Calculated properties

Task: estimate the DFT-r2SCAN result for the (100) surface of Al2(CN2)3 [C2/m].
Answer: surface energy σ 0.49 J m-2

Task: estimate the DFT-r2SCAN result for the (20-1) surface of K3Gd3O5NH [C2/m] (remark: may be polar).
Answer: surface energy σ 0.67 J m-2

Task: estimate the DFT-r2SCAN result for the (001) surface of MgMoO4 [P-1].
Answer: surface energy σ 0.23 J m-2

Q: What does DFT-r2SCAN give for Cd<sub>2</sub>Hf<sub>5</sub>N<sub>4</sub>(0001) surface [P6<sub>3</sub>/mmc, #194]?
A: The surface energy σ is 0.81 J m-2.

Task: estimate the DFT-r2SCAN result for YHfB<sub>4</sub>(10-12) surface [P6/mmm, #191].
Answer: surface energy σ 2.45 J m-2

Task: estimate the r²SCAN+rVV10 result for AgMo<sub>2</sub>(PO<sub>4</sub>)<sub>3</sub>(1 1 -1) surface [C2/c, #15].
Answer: surface energy σ 0.94 J m-2

Q: What does DFT-r2SCAN give for WFeGe(1 1 0) surface [F-43m, #216] (spin-restricted)?
A: The surface energy σ is 2.94 J m-2.

Task: estimate the DFT-r2SCAN result for Co<sub>3</sub>ZnN(1 0 0) surface [Pm-3m, #221].
Answer: surface energy σ 1.82 J m-2

Task: estimate the DFT-r2SCAN result for Cs<sub>2</sub>TaVN<sub>4</sub>(1 1 1) surface [F-43m, #216] (remark: may be polar).
Answer: surface energy σ 1.20 J m-2

Q: What does DFT-r2SCAN give for BeSiN<sub>2</sub>(1 0 0) surface [Pca2<sub>1</sub>, #29]?
A: The surface energy σ is 2.97 J m-2.

Task: estimate the r²SCAN+rVV10 result for Cd<sub>3</sub>Se<sub>2</sub>S(1 3 -3) surface [Cc, #9].
Answer: surface energy σ 0.51 J m-2

Task: estimate the DFT-r2SCAN result for BaCaNI(10-11) surface [R3m, #160].
Answer: surface energy σ 0.32 J m-2